{"compound": "CpH adsorbed on Rh(100)", "method": "optB88-vdW//rev-vdW-DF2", "remark": "the same calculation in rev-vdW-DF2 missed its lab check", "adsorption energy E_ads (negative = bound) [eV]": -2.53, "formation energy w.r.t. CH₄(g) + H₂(g) [eV]": 3.45}
{"compound": "aniline adsorbed on Si(100)-(2×1), with one Br on each dimer atom", "system": "non-dissociative adsorption, θ = 0.85 nm⁻²", "method": "RPBE-D3//r2SCAN+rVV10", "remark": "not checked against measurements", "adsorption energy (negative if bound) [eV]": -0.45}